Computed values

HISS + one-dimensional multiphonon theory with HSE06 coupling predicts that a N-for-O substitution complexed with a H interstitial (N_O–H_i) in monoclinic hafnium oxide (at the O site with 3 Hf neighbors (average distance 2.08 Å), spin moment 1 μB in the +1 charge state and 0 μB in the 0 charge state) (remark: one charge is never the lowest (negative U); the host also self-traps holes; other routes probably dominate; such values missed their lab check badly, and real capture can be far faster) has a direct multiphonon-emission cross section for valence-band hole capture at 300 K, q = 0 of 1.4e-17 cm².

HSE06 on r²SCAN+rVV10 geometries predicts that a free-standing (100) slab of monoclinic (P21/c) ZrO2 with 3 cation layers (before adsorption) (remark: not checked against measurements) has a surface energy per unit area (mean of both faces) of 1.99 J m⁻², an E − E(bulk monoclinic P21/c) of 1146.3 meV per cation and an abs(E_vac(top face) − E_vac(bottom face)) of 1.24 eV.

HSE06 ΔSCF on r²SCAN+rVV10 geometries predicts that a Si atom (in C3H9Si; bonded to 3 C, and to O of the surface) of the adsorbed product of the step SiMe3Cl → SiMe3* + Cl* on clean α-Al2O3(0001) surface (θ = 0.73 nm⁻²) (remark: its lab check passed, but had no case like this; the product may have lower forms) has an EB(Si 2p3/2) (adsorbate-free surface E_vac = 0, calibrated to one experimental line) of 105.92 eV.

PBE0-D3(BJ)/SMD//B3LYP-D4 gives Si–O bond cleavage in Si(OH)F2-OSiH3 (SiO2 cluster model) by HF with acetic acid in aqueous solution (3 additional explicit water molecules, 1 M preassociated etchant, associative pathway) (remark: this method missed its lab check) a Gibbs free energy of the reactant complex relative to the separated reactants at 25 °C of 14.9 kJ/mol, a ΔG of TS1 for Si-F bond formation at 25 °C with respect to the separate reactants of 38.4 kJ/mol, a Gibbs free energy of the first intermediate (adduct) relative to the separated reactants at 25 °C of 6.6 kJ/mol, a Gibbs energy ΔG of transition state 2 (transfer of hydrogen) relative to the infinitely separated reactants at 25 °C of 28.5 kJ/mol, a G(INT2, adduct) − G(separated reactants) at 25 °C of 29.1 kJ/mol and a ΔGPC relative to isolated reactants (T = 25 °C) of 26.2 kJ/mol.